formula	space group	system	theory	remark	result
Al(CH3)2ClF(ads) → Al(CH3)2F(ads) + Cl(ads) on Al-terminated Al3Ta(110)	-	-	r2SCAN+rVV10//rev-vdW-DF2	this method puts whole depositions too far uphill	ΔE_rxn (species adsorbed separately) -0.08 eV
non-crystalline InGaZnO4 formed by cooling at 3 kelvin per picosecond	-	O atom (bonded to 1 In, 1 Ga and 2 Zn; 2.62 Å from the defect) at an O vacancy (charge 0; the missing O was bonded to 2 Ga and 1 Zn; nearest metals Ga at 1.4 Å, Zn at 1.4 Å, Ga at 2.1 Å, Zn at 3.5 Å and Zn at 3.6 Å)	DFT (r2SCAN)	such values missed their lab check; a learned potential made the glass	¹⁷O C_Q -3.41 MHz; quadrupolar asymmetry 0.60
the gas-phase reaction CH3C(CH3)NH → CH3CNH + CH3	-	-	PBE0-D3(BJ)	-	298 K enthalpy of reaction 362.9 kJ mol⁻¹; reaction entropy at 298 K and 1 bar 167 J/(mol K)
Ruddlesden-Popper Sr2TiO4 with 1 Ba for Sr in 4 formula units	-	stress-free, space group P4mm, the ideal Ruddlesden-Popper cell's axes a ≤ b, single domain at 0 K and fixed strain	DFT-LDA	the same calculation in r2SCAN+rVV10 missed its lab check	mean static relative permittivity 60.6; a-axis static dielectric constant 81.3; static dielectric tensor component εbb 81.3; static dielectric constant along c 19.3
clean (111) facet of Cu	-	reaction aniline → C6H6N* + H* (by C-H scission), 0.88 nm² supercell, gas pressure 10 Pa	transition-state theory on optB88-vdW//r2SCAN+rVV10	r2SCAN+rVV10 missed its lab check on sticking probabilities; assumes that the H is carried off; with estimated vibrations	log10 of the site-normalized net reaction rate in s⁻¹ at 150 °C, with competing channels neglected -7.0; log10 of the site-normalized net reaction rate in s⁻¹ at 250 °C, with competing channels neglected -5.7; log10 of the site-normalized net reaction rate in s⁻¹ at 350 °C, with competing channels neglected -4.8; log10 of the site-normalized net reaction rate in s⁻¹ at 450 °C, with competing channels neglected -4.2
gaseous Mo(O)MeCl⁺	-	cation of: chloro(methyl)oxomolybdenum	ωB97M-V//ωB97X-D3(BJ)	-	spin multiplicity of the ground state 2
TiN(111), with a full layer of NH in the places of the next N	-	reaction N-H* + MoO2Cl2 → N-MoO2Cl* + HCl (first ligand exchange), cell cross-section 0.93 nm² parallel to the surface	r2SCAN+rVV10	other bonds change too; the path was followed in a higher electronic state	zero-point energy correction to the activation energy from the adsorbed state 0.00 eV
vacuum-separated Hf0.5Zr0.5O2 (211) slab containing 2 cation planes and constructed from the antipolar orthorhombic structure (space group Pbca)	-	Miller indices referred to a 10.0 × 5.2 × 5.1 Å cell, alternating Hf and Zr planes, clean surface	r2SCAN+rVV10	not checked against measurements; it may have no barrier to the lower form; only metastable	average M–O_2c bond length at the higher-vacuum-level surface 2.00 angstrom; avg. O Bader charge (bound to 2 cations, higher-E_vac face) -1.27 e; average M–O_3c bond length at the higher-vacuum-level surface 2.16 angstrom; avg. O Bader charge (bound to 3 cations, higher-E_vac face) -1.33 e; average M–O_4c bond length at the higher-vacuum-level surface 2.19 angstrom; avg. O Bader charge (bound to 4 cations, higher-E_vac face) -1.34 e
SiH2Cl2(ads) → SiH2Cl(ads) + Cl(ads) on TiSi2(111) (C54 phase, Si termination, Si precoverage 8.8 nm⁻²)	-	1.36 nm² of surface per periodic cell	rev-vdW-DF2	-	Cl–Si distance in the transition state, breaking bond 2.38 angstrom; absolute value of the transition-state imaginary frequency, frozen slab 202 cm^-1; total net Bader charge of the adsorbed species in the TS geometry -0.18 e; ZPE correction to Ea,fwd -0.03 eV
AlBr2 adsorbed on W(110)	-	-	rev-vdW-DF2	a bond is so stretched that an adsorbate may be little more than its pieces; some starts fell apart, so it may be short-lived	net QTAIM charge on the adsorbate -0.03 e; work-function difference between the surface with and without the adsorbate, one adsorbate per 1.14 nm² 0.11 eV; top harmonic vibrational frequency of the adsorbed species 467 cm^-1
Al-doped Si3Ge (P-4m2, 2.08% of Ge sites substituted, 2.5×10²⁰ cm⁻³)	-	long-range-ordered alloy, regularly spaced neutral dopants, constrained to the pristine r2SCAN cell, no SO coupling	TASK on r2SCAN geometries	not checked against measurements	Ω_cell × rms hole–dopant matrix element Mkk′ for k and k′ 0.40 Å⁻¹ apart at 0.08 eV from the band edge 220 eV Å³
PH3 adsorption on OH- and H-covered Ge(100)-2×1, one OH and one H per dimer, all OH on the same side of the row	-	adsorbed as the whole molecule, 0.78 per square nanometre	HSE06-D3//r2SCAN+rVV10	not checked against measurements	adsorption energy, negative when adsorption is favourable -0.38 eV
Ta3N5 glass	-	reaction Ta-N + HF → Ta-F + H-N of one molecule with one Ta-N bond, attack on Ta bonded to 5 N, cleaving one typical 2.07 Å bond to N that links 3 Ta, at 103° and 121° to that bond	PBE0-D3(BJ) on r2SCAN+rVV10 geometries	a learned potential made the glass	theoretical E_LUMO − E_HOMO at Γ for the starting cell without the molecule 3.08 eV
monoclinic ZrO2	-	osmium substitutional on zirconium, spin state with total moment 2 μB for defect charge +2 and 3 μB for defect charge +1	DD-r2SCAN	-	mass-weighted displacement ΔQ between charge states +2 and +1 4.76 amu^½ Å; largest shift in atomic position between the relaxed +2 and +1 charge states 0.51 angstrom
V_O with 2 added F near the a-Al2O3/a-In3GaZn2O8 interface	-	5.2 Å into the a-Al2O3 from interface 1	HISS	one site in one model; shallow levels aren't counted	charge state stable throughout the band gap of amorphous In3GaZn2O8 0.00 e
Mo(110) with 3.6 Cl per nm² on its terrace	-	etch step *MoOCl + *Cl → MoOCl2(g) (the Mo is an adatom, and takes Cl from the terrace), 1.12 nm² cell	rev-vdW-DF2//r2SCAN+rVV10	not checked against measurements; the open-shell product is less sure	energy of reaction with the products at infinite separation 5.54 eV; desorption energy of the gaseous product from its lowest adsorbed form found 5.14 eV
gas-phase reaction Si(nPr)Cl3 + H2O → Si(nPr)Cl2(OH) + HCl	-	-	CCSD(T)//PBE0-D3(BJ)	not checked against measurements; the barrier from the reactants' complex may be much higher	HTS − ΣH(separated reactants) at 298 K, one step 82.2 kJ mol⁻¹
gaseous Hf(OtBu)3⁺	-	singlet, cation of: tris(tert-butoxo)hafnium	ωB97X-D3(BJ)	-	distance between the central Hf atom and a coordinating O atom 1.873 angstrom; narrowest O–Hf–O angle 111 degrees; largest ∠O–Hf–O 112 degrees
Zn_Si defect in the topmost plane of the Si-terminated (10-12) surface of TaSi2	-	-	RPBE on rescaled rev-vdW-DF2 geometries	the same calculation in rev-vdW-DF2 missed its lab check on pure metals	ΔE_sub (Zn from Zn(s), Si to Si(s)) 1.04 eV; segregation energy ΔE_seg referenced to a like site 4.2 Å beneath the surface (negative values favour this site) -0.01 eV
gas-phase reaction MoOF4 + Si(OH)(OSiH3)3 → MoO(OH)F3 + SiF(OSiH3)3	-	second reactant: a molecular model of a lone silanol; surface modeled: silica	transition-state theory with Eckart tunneling on PW6B95-D3(BJ)//ωB97X-D3(BJ)	not checked against measurements	log₁₀ of the second-order rate constant (cm³ molecule⁻¹ s⁻¹) in the infinite-pressure limit at 100 °C -18.4; log₁₀ of the second-order rate constant (cm³ molecule⁻¹ s⁻¹) in the infinite-pressure limit at 200 °C -18.1; log₁₀ of the second-order rate constant (cm³ molecule⁻¹ s⁻¹) in the infinite-pressure limit at 300 °C -17.8; log₁₀ of the second-order rate constant (cm³ molecule⁻¹ s⁻¹) in the infinite-pressure limit at 400 °C -17.6
MoOCl2 adsorbate on the Si termination of hexagonal MoSi2(10-11)	-	-	detailed balance with unit sticking on r2SCAN+rVV10//rev-vdW-DF2	the same calculation in rev-vdW-DF2 missed its lab check on binding energies	base-10 logarithm of the desorption rate constant in s⁻¹ at 200 °C -26.7; base-10 logarithm of the desorption rate constant in s⁻¹ at 300 °C -18.7; base-10 logarithm of the desorption rate constant in s⁻¹ at 400 °C -13.2
zinc-blende GaSb	-	hydrogen interstitial, lowest-energy structure on the migration pathway	DFT (r2SCAN)	a rival form or path lies close; not checked against measurements	relaxation volume of the defect with charge +1, electron chemical potential at the VBM 15.9 Å³; relaxation volume at charge +1, Fermi level at the bottom of the conduction band 38.5 Å³
amorphous In-Ga-Zn oxide (In:Ga:Zn = 1:2:1)	-	O atom (bonded to 1 In, 1 Ga and 1 Zn; 3.43 Å from the defect) at an O vacancy holding one H (charge -1; as H on metal; the missing O was bonded to 2 In and 1 Ga; nearest metals Ga at 1.6 Å, In at 1.9 Å, In at 2.3 Å, In at 3.2 Å and Zn at 3.3 Å)	DFT (r2SCAN)	such values missed their lab check; a learned potential made the glass; metals trap two of the electrons, and in HSE06 such forms are almost never as stable as charge +1	¹⁷O C_Q 5.19 MHz; quadrupolar asymmetry 0.21
the reaction Ta(NH2)I* → Ta(NH)I* + H* on N-terminated ε-TaN(10-11)	-	-	optB88-vdW//rev-vdW-DF2	this method puts whole depositions too far uphill	ΔE_rxn (species adsorbed separately) -1.07 eV
CH3CCH adsorbed on the Ni(111) surface	-	-	rev-vdW-DF2	this method missed its lab check	surface binding energy of the adsorbate, Eb (negative if bound) -2.71 eV; formation energy w.r.t. CH4(g) + H2(g) 2.12 eV
alpha-quartz SiO2	-	beryllium substitutional on silicon, C2-symmetric defect with net charge -2	PBEsol at r2SCAN's lattice	-	mean Be–O distance (defect Be to 4 O neighbours) 1.628 angstrom
NiSi	Pnma	freestanding 1.09-nm-diameter nanowire oriented along the [100] direction, wire stoichiometry Ni20Si20, 40 atoms in the 1D unit cell	PBEsol on rescaled r2SCAN geometries	not checked against measurements; partly reconstructed from the ideal cut	formation energy per atom relative to the parent bulk crystal at 0 K 0.564 eV atom⁻¹; excess energy normalized by the nominal surface area at 0 K 2.08 J m-2
B2 AlPd	-	r2SCAN lattice parameters and atomic positions	LAK	-	vF (Fermi-surface average) 11.4 ×10⁵ m/s
CH3NH(ads) → CH2NH(ads) + H(ads) on Si-terminated Mo5Si3(110)	-	-	r2SCAN+rVV10//rev-vdW-DF2	the same calculation in rev-vdW-DF2 missed its lab check	energy barrier for the surface reaction from the adsorbed initial state 1.86 eV
isolated neutral Si–Zr diatomic system	-	zero of energy at infinitely separated atoms, lowest electronic state obtained	scalar-relativistic LDA	not checked against measurements	interaction energy at a separation of 0.5 Å 1103.2 eV; interaction energy at a separation of 0.6 Å 617.0 eV; interaction energy at a separation of 0.7 Å 376.0 eV; interaction energy at a separation of 0.8 Å 244.7 eV; interaction energy at a separation of 0.9 Å 163.3 eV; interaction energy at a separation of 1 Å 106.6 eV
BHOC(CH3)(CHC(CH3)(O))(ads) → BOC(CH3)(CHC(CH3)(O))(ads) + H(ads) on Rh(111)	-	-	rev-vdW-DF2	not checked against measurements	ΔE_rxn (species adsorbed separately) -0.24 eV
β-Si3N4	P63/m	interstitial Ir, net spin 1 μB at charge +2 and 2 μB at charge +1	hybrid DFT (HSE06)	a lower electronic state was found; the carrier changes its orbital on the way; such barriers missed their lab check, and real ones can be far lower	electron capture barrier from Marcus theory (initial charge state +2) 2.14 eV; Marcus hole-capture barrier, q = +1 0.04 eV